HSE06 run on Pd3Pt2Si4 (P3m1, no. 156) finished: density of electronic states g(E) within roughly 0.2 eV on either side of the Fermi level = 0.291 states/eV per atom
r²SCAN run on Ag7Cu (Fm-3m, no. 225), +2% biaxial strain in the (100) plane, other dimensions held finished: density of electronic states g(E) within roughly 0.2 eV on either side of the Fermi level = 0.269 states/eV per atom, strain energy = 9.413 meV atom⁻¹, half-trace of the in-plane stress tensor (compression negative) = 4.340 GPa
HSE06 run on AlNi2AgTe4 (I-42m, no. 121), on the lattice of AgZn2AlTe4 finished: density of electronic states g(E) within roughly 0.2 eV on either side of the Fermi level = 0.525 states/eV per atom
HSE06 run on Co7Mn (Im-3m, no. 229) finished: density of electronic states g(E) within roughly 0.2 eV on either side of the Fermi level = 0.391 states/eV per atom, near-E_F spin polarization = -45.26 %, maximum atom-resolved spin moment = 3.923 μ_B
rev-vdW-DF2 run on AuPd2V (R-3m, no. 166) finished: density of electronic states g(E) within roughly 0.2 eV on either side of the Fermi level = 0.922 states/eV per atom, mean magnitude of the group velocity on the Fermi surface = 4.027 10⁵ m/s
rVV10 run on MoNb2Se4Te2 (P3m1, no. 156) finished: density of electronic states g(E) within roughly 0.2 eV on either side of the Fermi level = 0.698 states/eV per atom, near-E_F spin polarization = -20.16 %, maximum atom-resolved spin moment = 0.338 μ_B
r2SCAN+rVV10 run on AuLa (P63/mmc, no. 194), on the lattice of LaPt finished: density of electronic states g(E) within roughly 0.2 eV on either side of the Fermi level = 1.192 states/eV per atom, mean magnitude of the group velocity on the Fermi surface = 3.208 10⁵ m/s
r2SCAN+rVV10 run on HfN (P63/mmc), -2.25% uniaxial strain along [0001], other dimensions held finished: density of electronic states g(E) within roughly 0.2 eV on either side of the Fermi level = 0.228 states/eV per atom, strain energy = 11.17 meV atom⁻¹, uniaxial stress σ (positive in tension) = -14.27 GPa
GGA-PBEsol run on Al5RuTi (P4/mmm, no. 123), -3% biaxial strain in the (001) plane finished: density of electronic states g(E) within roughly 0.2 eV on either side of the Fermi level = 0.371 states/eV per atom, strain energy = 20.35 meV atom⁻¹, half-trace of the in-plane stress tensor (compression negative) = -7.012 GPa
GGA-PBEsol run on RhV4Nb (F-43m, no. 216), +3% uniaxial strain along [001], other dimensions held finished: density of electronic states g(E) within roughly 0.2 eV on either side of the Fermi level = 1.302 states/eV per atom, strain energy = 10.71 meV atom⁻¹, uniaxial stress σ (positive in tension) = 8.156 GPa
r²SCAN run on Mo3Ta4 (C2/m, no. 12), +1% biaxial strain in the (001) plane finished: density of electronic states g(E) within roughly 0.2 eV on either side of the Fermi level = 0.689 states/eV per atom, strain energy = 3.778 meV atom⁻¹, half-trace of the in-plane stress tensor (compression negative) = 3.660 GPa
GGA-PBEsol run on Mo2Co4ZrTa (P-4m2, no. 115), on the lattice of TaNbCo4Mo2 finished: density of electronic states g(E) within roughly 0.2 eV on either side of the Fermi level = 0.948 states/eV per atom